DFT results

Task: estimate the r²SCAN result for InGa2AlSb4 in Amm2.
Answer: ρ 5.221 g/cm3, average distance from each atom to its closest neighbor 2.682 Å, unit-cell edge length a 4.418 Å, cell parameter along the b axis 8.835 Å, unit-cell parameter c 12.52 Å and ⟨dNN⟩ (Sb site, 4-fold coordination) 2.708 Å

Task: estimate the r²SCAN result for Mg3Ir2RuIn3 in P-62m.
Answer: ρ 9.515 g/cm3, average distance from each atom to its closest neighbor 2.738 Å, unit-cell edge length a 7.586 Å, unit-cell parameter c 3.162 Å and ⟨dNN⟩ (Ru site, 11-fold coordination) 2.794 Å

Q: What does GGA-PBEsol give for ZnCoP2O7 in P1 (remark: doubtful)?
A: The ρ is 4.044 g/cm3, the unit-cell edge length a is 4.561 Å, the cell parameter along the b axis is 5.056 Å and the unit-cell parameter c is 5.675 Å.

Task: estimate the r²SCAN result for In5GaAs2P4 in C2.
Answer: ρ 4.954 g/cm3, average distance from each atom to its closest neighbor 2.494 Å, unit-cell edge length a 13.16 Å, cell parameter along the b axis 5.900 Å, unit-cell parameter c 8.349 Å and β (conventional cell) 108.4 °